With DFT-r2SCAN, we obtain for α-Hg3S2Cl2 a lowest ω_opt(Γ) (< 0 if imaginary) of 26.09 cm^-1, an average lattice thermal conductivity at 300 K of 0.543 W m-1 K-1 and a mean κ_lat of the monoisotopic crystal at T = 300 K of 0.543 W m-1 K-1. Calculations on K2CdSnBr6 (R3) with DFT-PBEsol (remark: without LO-TO splitting) yield a highest optical phonon frequency at Γ of 157 cm^-1. With OFR2, we obtain for orthorhombic Cs2CaTeS (Ima2, No. 46) (remark: doubtful: the cell and its end members may not have kept one structure) a mixing energy relative to Cs2CaTe2 and Cs2CaS2 in the Ibam structure of 9.101 meV atom⁻¹. Calculations on rhombohedral Sr2AuO2Cl (R-3m, No. 166) (on the lattice of Sr2AuO2Br) with DFT-HSE06 yield a calculated electronic band gap of 4.0 eV. Calculations on tetragonal cesium tantalum nitride (CsTaN2) (I-42d, No. 122) with DFT-PBEsol yield a formation energy from the elements of -1.0 eV/atom. With DFT-r2SCAN, we obtain for monoclinic ordered Sc0.5Al0.5N (C2/m, No. 12) a mean atomic volume of 10 Å^3/atom. With DFT-PBEsol, we obtain for monoclinic TlHfS2Cl (P21/m, No. 11) a formation energy from the elements of -1.4 eV/atom. With DFT-HSE06, we obtain for trigonal Li3YSc2S3Te3 (P31m, No. 157) a calculated electronic band gap of 2.0 eV. With DFT (LDA), we obtain for tetragonal K2MnI5Br (I4mm, No. 107) (on the lattice of Rb2MnI5Br) a net magnetization of 0.4 μB per atom. With DFT-PBEsol, we obtain for rhombohedral Y2TeH4 (R-3m, No. 166) (on the lattice of La2TeH4) a lowest ω_opt(Γ) (< 0 if imaginary) of 71.81 cm^-1. Calculations on monoclinic ordered Si0.5Ge0.5O2 (Cc, No. 9) (+1.6% biaxial strain in the (001) plane, other dimensions held) with rev-vdW-DF2 yield a calculated lowest direct bandgap of 4.548 eV. With DD-RSH-CAM, we obtain for hexagonal sodium beryllium phosphide (NaBeP) (P63/mmc, No. 194) a calculated electronic band gap of 2.4 eV. With SevenNet-l3i5 (machine-learned potential), we obtain for ilmenite zinc metastannate a mean atomic volume of 12 Å^3/atom. Calculations on KNa2As (Fm-3m) with PBEsol+D3(BJ) yield a second-order elastic constant C44 of 24.07 GPa, a VRH Poisson's ratio of 0.198, a longitudinal sound velocity v_l (polycrystalline) of 4.216 km s⁻¹, an aggregate shear-wave velocity V_S of 2.588 km s⁻¹ and a Θ_D (elastic) of 300.1 K. Calculations on tetragonal ordered Hf0.5Zr0.5Zn (P4/mmm, No. 123) with PET-OMAD-S (machine-learned potential) yield a mean atomic volume of 18 Å^3/atom. With DFT-r2SCAN, we obtain for monoclinic KZrAsO5 (C2/c, No. 15) a ⟨d_NN⟩ (As site, 4-fold coordination) of 1.694 Å.